Calculated properties

According to RPBE on r2SCAN+rVV10 geometries, Re adatom on a free-standing 1T-SnS₂ monolayer with a nearest-neighbour S divacancy across the layer, one vacancy in the top and one in the bottom face (remark: not checked against measurements; the top is a crossing of two electronic states) has a permeation barrier across the sheet, referenced to the landing site of 1.55 eV.
At the r2SCAN+rVV10 level, individual Ta atom on a free-standing 1H-WSe₂ monolayer in which O occupies one Se site of the upper Se plane (remark: not checked against measurements; a trap on the path costs more to leave; from below, a trap on the path costs more to leave; the highest hop lies on one face, not in the crossing; assumes that the spin changes freely) shows a penetration barrier from above, relative to the landing site of 2.30 eV and an energy barrier for penetration through the sheet from below, measured from the landing site of 0.05 eV.